Formula, Case, Theory, Remark, Result
α-cristobalite SiO2(101) at a hydroxyl coverage of 4.9 nm⁻² (one OH per silanol Si), "reaction O-As(NMe2)2* + H2O → O-As(NMe2)(OH)* + HNMe2 (co-reactant's ligand exchange; following O-H* + As(NMe2)3 → O-As(NMe2)2* + HNMe2; the grafted As is bonded to one O of the surface), 1.63 nm² surface cell", HSE06-D3(BJ)//r2SCAN+rVV10 with a ωB97M-V cluster correction, not checked against measurements, "E_ads before reaction (negative = bound) -0.73 eV; overall reaction energy ΔE (isolated reactants → isolated products) 0.03 eV; reaction energy ΔE from non-interacting reactants to adsorbed products, desorption not included 0.40 eV"
4H-SiC(0001):H (1 H per top Si), "etch step (*C)3Si• + CH3F(g) → (*C)3SiF + CH3(g) (the dangling bond taking F from CH3F), 0.98 nm² supercell", RPBE//r2SCAN+rVV10, not checked against measurements; on the hexagonally stacked one of this polytype's two terraces, E_ads of the reactant (negative if bound) 0.03 eV; overall reaction energy (isolated reactants to isolated products) -1.41 eV; adsorbed product complex energy with respect to the isolated reactants -1.40 eV; E_des of the gaseous product -0.01 eV
β-Si3N4(0001) slab capped with 6.0 NH2/nm² and 6.0 NH/nm², "etch step (*N)2(*NH)Hf(NH2) + HF(g) → (*N)2(*NH)HfF + NH3(g) (HF replacing NH2; Hf in place of the reacting Si atom; the site also has a dative bond to *NH), 1.50 nm² supercell", RPBE//r2SCAN+rVV10, not checked against measurements; a proton is already shared or passed in the adsorbed state, E_ads of the reactant (negative if bound) -0.65 eV
fluorine-terminated silicon (110) with one Si-F bond per top-layer atom, "etch step (*Si)SiF3 + H2O(g) → *SiH + SiF3(OH)(g) (H2O breaking the last Si-Si back bond; once the site has reacted with 2 F2), 1.25 nm² supercell", HSE06-D3(BJ)//r2SCAN+rVV10 with a ωB97M-V cluster correction, not checked against measurements, E_ads of the reactant (negative if bound) -0.23 eV
"hydroxylated α-Al2O3(0001), with 15.3 bridging OH per nm²", "reaction O-H* + P(NMe2)3 → O-P(NMe2)2* + HNMe2 (first ligand exchange), 1.37 nm² surface cell", RPBE//r2SCAN+rVV10, not checked against measurements, "E_ads before reaction (negative = bound) 0.26 eV; overall reaction energy ΔE (isolated reactants → isolated products) 0.56 eV; reaction energy ΔE from non-interacting reactants to adsorbed products, desorption not included 0.67 eV; energy of desorption of the volatile reaction product -0.11 eV"
amorphous HfO2 with 6.7 F per nm², "ligand transfer F* + GeCl4 → Cl* + GeFCl3, which hands Cl to a top Hf atom (originally bonded to 5 F and 1 O), 1.19 nm² cell", RPBE//r2SCAN+rVV10, "not checked against measurements; one patch of a glass that a learned potential made; the surface is metastable, as it has a lower form", "reactant adsorption energy before reaction (negative means binding) 0.36 eV; overall reaction energy, separated reactants to separated products 0.40 eV; final-state energy before desorption, relative to the separated reactants 0.55 eV; energy to desorb the gaseous product -0.16 eV"
hydrogen-terminated germanium (110) with one Ge-H bond per top-layer atom, "etch step (*Ge)(*GeH)2Ge• + PF5(g) → (*Ge)(*GeH)2GeF + PF4(g) (the dangling bond taking F from PF5), 1.36 nm² supercell", rev-vdW-DF2//r2SCAN+rVV10, "not checked against measurements; a state is metallic, and so sensitive to the k-mesh", E_ads of the reactant (negative if bound) -0.45 eV
(2×1)-reconstructed Si0.5Ge0.5(100) surface with each dimer atom terminated by one hydrogen atom, "etch step (*Ge)2(*SiH)Ge• + CCl4(g) → (*Ge)2(*SiH)GeCl + CCl3(g) (the dangling bond taking Cl from CCl4), 1.22 nm² supercell", HSE06-D3(BJ)//r2SCAN+rVV10 with a ωB97M-V cluster correction, not checked against measurements; one random arrangement of the alloy, E_ads of the reactant (negative if bound) -0.30 eV; overall reaction energy (isolated reactants to isolated products) -0.83 eV; adsorbed product complex energy with respect to the isolated reactants -1.11 eV; E_des of the gaseous product 0.27 eV